Computed values

Q: What does PBE give for Pt<sub>2</sub>TiZn [Fm-3m, no. 225]?
A: The density of states within about 0.2 eV of the Fermi level is 0.695 states/eV per atom and the mean Fermi velocity is 4.491 10⁵ m/s.